DFT results

MnNi5Li2O8 [Immm, no. 71]
functional: r2SCAN+U
maximum local magnetic moment: 2.69 μB
magnetization: 0.08 T
energy advantage of parallel spin alignment over the best alternative arrangement: -85 meV per magnetic atom